First-principles data

crystal & symmetry & theory & result \\
\hline
Na2Al2Te3S & C2, #5 & r2SCAN+rVV10 & hole effective mass along [001] 0.69 mₑ; effective mass of holes in the b direction 1.6 mₑ; m_h* (⊥ bc plane) 2.7 mₑ \\
TaIrGa & P-6m2 & r2SCAN & ⟨ε_2^inter⟩ (800–2500 nm) 7.9 \\
PtRhTe3 & R-3m, #166 & r2SCAN+rVV10 & λ_dip (reflectance) 690 nm; reflectance R(λ_dip) 54 % \\
MnPd12Sb3 & P4/mmm, #123 & r2SCAN & largest local spin moment inside an integration sphere 4.28 μ_B \\